Simulation summary

a test of r²SCAN's magnetic order (no splitting calculated) gives BaVRuH6 (Fdd2) an average altermagnetic spin splitting (HSE06) of 0.000 eV.